DFT results

| Crystal | Case | Functional | Remark | Result |
|---|---|---|---|---|
| Sn diffusion along the coincidence interface of Cu(111) with Ti(0001) | matched at 4:3 surface cells, rotated by 30°, Ti strained by -0.6% and -0.6% | DFT (PBEsol) | the same calculation in r2SCAN missed its lab check; an idealized interface; may depend on the cell's width | activation energy for diffusion along [-101] (including any defect formation energy) 1.21 eV; activation energy for diffusion along [1-21] (including any defect formation energy) 1.21 eV; minimum activation energy over directions, referenced to bulk diffusion -0.57 eV; effective boundary activation energy with segregation, Qgb + E_seg, minus the bulk activation energy (lowest-Q direction) -0.84 eV |
| O diffusion along the coherent interface of Ir(111) with Ru(0001) | 1:1 interface supercell, azimuthal rotation 0°, misfit strain of 0.5% and 0.5% taken up by Ru | r2SCAN meta-GGA | this method missed its lab check; an idealized interface | activation energy for diffusion along [-101] (including any defect formation energy) 1.68 eV; activation energy for diffusion along [1-21] (including any defect formation energy) 1.68 eV; minimum activation energy over directions, referenced to bulk diffusion -1.19 eV; effective boundary activation energy with segregation, Qgb + E_seg, minus the bulk activation energy (lowest-Q direction) -1.90 eV |
| Cl diffusion along the Mo(110)/Ta-terminated WC-type TaN(0001) coincidence interface | periodic interface cell with 15:14 surface cells, 0.4° between the lattices, TaN strain 1.4% × -0.7% | r2SCAN meta-GGA | this method missed its lab check; an idealized interface | activation energy for diffusion along [-111] (including any defect formation energy) 3.22 eV; activation energy for diffusion along [1-12] (including any defect formation energy) 3.14 eV; minimum activation energy over directions, referenced to bulk diffusion 0.07 eV; effective boundary activation energy with segregation, Qgb + E_seg, minus the bulk activation energy (lowest-Q direction) -0.59 eV |
| grain-boundary diffusion of Mo along the (10-12)[1-210] symmetric tilt boundary of hcp Ru | - | r2SCAN meta-GGA | this method missed its lab check | activation energy for diffusion along [1-210] (including any defect formation energy) 3.88 eV; activation energy for diffusion along [10-1-1] (including any defect formation energy) 4.22 eV; minimum activation energy over directions, referenced to bulk diffusion -1.38 eV; effective boundary activation energy with segregation, Qgb + E_seg, minus the bulk activation energy (lowest-Q direction) -1.64 eV |
| Al diffusion along the coincidence interface of Mo(110) with Ti-terminated TiN(111) | matched at 14:13 surface cells, rotated by 0.8°, TiN strained by 0.2% and -2.7% | DFT (PBEsol) | the same calculation in r2SCAN missed its lab check; an idealized interface | activation energy for diffusion along [-111] (including any defect formation energy) 4.00 eV; activation energy for diffusion along [1-12] (including any defect formation energy) 4.00 eV |
| B diffusion along the Σ3(111)[1-10] symmetric tilt GB in fcc Cu | - | RPBE | the same calculation in r2SCAN missed its lab check | activation energy for diffusion along [1-10] (including any defect formation energy) 0.69 eV; activation energy for diffusion along [11-2] (including any defect formation energy) 0.69 eV; minimum activation energy over directions, referenced to bulk diffusion -0.19 eV; effective boundary activation energy with segregation, Qgb + E_seg, minus the bulk activation energy (lowest-Q direction) -0.18 eV |
| Al diffusion along the Σ17 (530)[001] symmetric tilt grain boundary in bcc Mo | - | r2SCAN meta-GGA | this method missed its lab check | activation energy for diffusion along [001] (including any defect formation energy) 2.51 eV; activation energy for diffusion along [3-50] (including any defect formation energy) 2.89 eV |
| interphase-boundary diffusion of W along coincidence-matched Rh(111)/Al-terminated α-Al2O3(0001) | periodic interface cell with 3:1 surface cells, 30° between the lattices, Al2O3 strain -2.2% × -2.2% | r2SCAN meta-GGA | this method missed its lab check; an idealized interface; the cell's two interfaces act on each other across the thin layer | activation energy for diffusion along [-101] (including any defect formation energy) 3.10 eV; activation energy for diffusion along [1-21] (including any defect formation energy) 3.10 eV; minimum activation energy over directions, referenced to bulk diffusion -1.07 eV; effective boundary activation energy with segregation, Qgb + E_seg, minus the bulk activation energy (lowest-Q direction) -1.40 eV |
| Cl diffusion along the coincidence interface of Ir(111) with bcc Ta(110) | 6:5 interface supercell, azimuthal rotation 19.5°, misfit strain of 0.8% and -1.3% taken up by Ta | DFT (PBEsol) | the same calculation in r2SCAN missed its lab check; an idealized interface; metastable, as the host can rebuild around the defect | activation energy for diffusion along [-101] (including any defect formation energy) 2.84 eV; activation energy for diffusion along [1-21] (including any defect formation energy) 3.17 eV; minimum activation energy over directions, referenced to bulk diffusion -0.62 eV; effective boundary activation energy with segregation, Qgb + E_seg, minus the bulk activation energy (lowest-Q direction) -2.25 eV |
| O diffusion along the Rh(111)/N-terminated WC-type TaN(0001) coincidence interface | periodic interface cell with 16:13 surface cells, 13.9° between the lattices, TaN strain 1.5% × 1.5% | DFT (PBEsol) | the same calculation in r2SCAN missed its lab check; an idealized interface | activation energy for diffusion along [-101] (including any defect formation energy) 2.45 eV; activation energy for diffusion along [1-21] (including any defect formation energy) 2.45 eV; minimum activation energy over directions, referenced to bulk diffusion 0.97 eV; effective boundary activation energy with segregation, Qgb + E_seg, minus the bulk activation energy (lowest-Q direction) -0.49 eV |
| N diffusion along the coincidence interface of Ir(111) with two sheets of graphene | 13:16 surface unit cell match, twist angle 13.9°, graphene strain -0.5% and -0.5% | r2SCAN+rVV10 | the same calculation in r2SCAN missed its lab check; an idealized interface | activation energy for diffusion along [-101] (including any defect formation energy) 0.96 eV; activation energy for diffusion along [1-21] (including any defect formation energy) 0.96 eV; minimum activation energy over directions, referenced to bulk diffusion -1.32 eV; effective boundary activation energy with segregation, Qgb + E_seg, minus the bulk activation energy (lowest-Q direction) -4.35 eV |
| rhenium diffusion along the Σ5 (310)[001] symmetric tilt grain boundary in fcc iridium | - | DFT (PBEsol) | the same calculation in r2SCAN missed its lab check; may depend on the cell's width | activation energy for diffusion along [1-30] (including any defect formation energy) 2.84 eV |
| Al diffusion along the Rh(111)/N-terminated TiN(111) coincidence interface | periodic interface cell with 16:13 surface cells, 13.9° between the lattices, TiN strain -0.4% × -0.4% | r2SCAN meta-GGA | this method missed its lab check; an idealized interface | activation energy for diffusion along [-101] (including any defect formation energy) 1.89 eV; activation energy for diffusion along [1-21] (including any defect formation energy) 1.89 eV; minimum activation energy over directions, referenced to bulk diffusion -1.57 eV; effective boundary activation energy with segregation, Qgb + E_seg, minus the bulk activation energy (lowest-Q direction) -1.84 eV |
| Bi diffusion along the Cu(111)/N-terminated WC-type TaN(0001) coincidence interface | periodic interface cell with 4:3 surface cells, 30° between the lattices, TaN strain -0.6% × -0.6% | DFT (PBEsol) | the same calculation in r2SCAN missed its lab check; an idealized interface | activation energy for diffusion along [-101] (including any defect formation energy) 1.25 eV; activation energy for diffusion along [1-21] (including any defect formation energy) 1.25 eV; minimum activation energy over directions, referenced to bulk diffusion -0.31 eV; effective boundary activation energy with segregation, Qgb + E_seg, minus the bulk activation energy (lowest-Q direction) -0.35 eV |
| F diffusing along a symmetric Σ5 (210)[001] tilt boundary in BCC tungsten | - | DFT (PBEsol) | the same calculation in r2SCAN missed its lab check | activation energy for diffusion along [001] (including any defect formation energy) 0.78 eV; activation energy for diffusion along [1-20] (including any defect formation energy) 2.26 eV; minimum activation energy over directions, referenced to bulk diffusion -0.26 eV; effective boundary activation energy with segregation, Qgb + E_seg, minus the bulk activation energy (lowest-Q direction) -3.43 eV |
| Al self-diffusion along the coincidence interface of Al(111) with N-terminated TiN(111) | periodic interface cell with 13:12 surface cells, 16.1° between the lattices, TiN strain -1.7% × -1.7% | RPBE | the same calculation in r2SCAN missed its lab check; an idealized interface; the clean interface may be only metastable | activation energy for diffusion along [-101] (including any defect formation energy) 0.79 eV; activation energy for diffusion along [1-21] (including any defect formation energy) 0.79 eV; minimum activation energy over directions, referenced to bulk diffusion -0.45 eV |
| In diffusion along the coincidence interface of Cu(111) with Si-terminated 3C-SiC(111) | matched at 13:9 surface cells, rotated by 13.9°, SiC strained by -1.4% and -1.4% | DFT (PBEsol) | the same calculation in r2SCAN missed its lab check; an idealized interface | activation energy for diffusion along [-101] (including any defect formation energy) 1.57 eV; activation energy for diffusion along [1-21] (including any defect formation energy) 1.57 eV; minimum activation energy over directions, referenced to bulk diffusion -0.23 eV; effective boundary activation energy with segregation, Qgb + E_seg, minus the bulk activation energy (lowest-Q direction) -0.28 eV |
| Ta self-diffusion along the Σ3 (112)[1-10] symmetric tilt grain boundary in bcc Ta | - | RPBE | the same calculation in r2SCAN missed its lab check | activation energy for diffusion along [1-10] (including any defect formation energy) 3.21 eV; activation energy for diffusion along [11-1] (including any defect formation energy) 2.89 eV; minimum activation energy over directions, referenced to bulk diffusion -0.69 eV |
| Pt diffusion along the coincidence interface of Cu(111) with bcc Ta(110) | matched at 14:10 surface cells, rotated by 10.2°, Ta strained by 3.1% and -2.7% | r2SCAN meta-GGA | this method missed its lab check; an idealized interface; may depend on the cell's width | activation energy for diffusion along [-101] (including any defect formation energy) 1.74 eV; activation energy for diffusion along [1-21] (including any defect formation energy) 1.74 eV; minimum activation energy over directions, referenced to bulk diffusion -0.57 eV; effective boundary activation energy with segregation, Qgb + E_seg, minus the bulk activation energy (lowest-Q direction) -1.30 eV |
| B diffusion along the coincidence interface of Ru(0001) with β-Si3N4(0001) | periodic interface cell with 25:3 surface cells, 30° between the lattices, Si3N4 strain 2.6% × 2.6% | r2SCAN meta-GGA | this method missed its lab check; an idealized interface | activation energy for diffusion along [2-1-10] (including any defect formation energy) 1.91 eV; activation energy for diffusion along [01-10] (including any defect formation energy) 1.91 eV; minimum activation energy over directions, referenced to bulk diffusion 0.16 eV; effective boundary activation energy with segregation, Qgb + E_seg, minus the bulk activation energy (lowest-Q direction) -1.69 eV |
| argon diffusion in bulk face-centered cubic rhodium | - | r2SCAN meta-GGA | this method missed its lab check | total activation energy for diffusion 2.72 eV |
| Cl diffusion along the coincidence interface of Cu(111) with N-terminated wurtzite AlN(000-1) | matched at 13:9 surface cells, rotated by 13.9°, AlN strained by -2.2% and -2.2% | RPBE | the same calculation in r2SCAN missed its lab check; an idealized interface; the cell's two interfaces act on each other across the thin layer | activation energy for diffusion along [-101] (including any defect formation energy) 0.61 eV; activation energy for diffusion along [1-21] (including any defect formation energy) 0.61 eV; minimum activation energy over directions, referenced to bulk diffusion -0.64 eV; effective boundary activation energy with segregation, Qgb + E_seg, minus the bulk activation energy (lowest-Q direction) -1.97 eV |
| chlorine interfacial diffusion at the coincidence-lattice interface of Cu(111) against Si3N4(0001) in its β phase | periodic interface cell with 9:1 surface cells, 0° between the lattices, Si3N4 strain -0.3% × -0.3% | RPBE | the same calculation in r2SCAN missed its lab check; an idealized interface | activation energy for diffusion along [-101] (including any defect formation energy) 1.49 eV; activation energy for diffusion along [1-21] (including any defect formation energy) 1.49 eV |
| B diffusion along the coincidence interface of W(001) with TiN(001) | periodic interface cell with 8:9 surface cells, 45° between the lattices, TiN strain -0.2% × -0.2% | r2SCAN meta-GGA | this method missed its lab check; an idealized interface | activation energy for diffusion along [010] (including any defect formation energy) 3.23 eV; activation energy for diffusion along [-100] (including any defect formation energy) 3.23 eV; minimum activation energy over directions, referenced to bulk diffusion 1.53 eV; effective boundary activation energy with segregation, Qgb + E_seg, minus the bulk activation energy (lowest-Q direction) -2.66 eV |